ωB97M-V/SMD//B3LYP-D4 run on second transition state in the aqueous cleavage of the Si-N bond of Si(NH2)3-NH2 (a silicon nitride cluster model) by F⁻, 3 further explicit waters, etchant at 1 mol/L, associative path; at this point: H transfer finished: Si-N Wiberg bond order (bond to the leaving group) = 0.72, intrinsic atomic orbital charge on the leaving N = -1.02 e